DFT results

According to PET-OMat-S+D3(BJ) (machine-learned potential), rhombohedral YIn2GaO6 in R3 (+2% uniaxial strain along [1-100]) has a V/N of 12.5 A^3/atom.